- Pb$_{4}$CdTe$_{5}$ (C2/m), at 6 GPa: DFT-HSE06 longest distance from Cd to its first shell of neighbours 3.005 Å, change in volume -10.20 %
- CdHgZn6Te8 (Cm), +1.5% uniaxial strain along [010]: DFT-r2SCAN longest distance from Cd to its first shell of neighbours 2.820 Å, mean transverse strain -0.426 %
- Pb$_{3}$CdSeTe$_{3}$ (Cm), at 6 GPa: DFT-HSE06 longest distance from Cd to its first shell of neighbours 3.081 Å, change in volume -11.34 %